First-principles data

According to optB88-vdW//r2SCAN+rVV10, the reaction [C2H3N3]* + Ru(tmm)(CO)3 → [C2H3N3]Ru(tmm)(CO)2* + CO (Ru(tmm)(CO)3 = tricarbonyl(trimethylenemethane)ruthenium) at a full inhibitor layer of 1,2,4-triazole (bound by triazole → C2H3N3*; 3.8 per nm²), less one molecule per cell, on bare (0001) face of ruthenium (cell footprint 1.57 nm²) (remark: not checked against measurements) has a reaction energy from the separated reactants to the adsorbed products of -2.85 eV.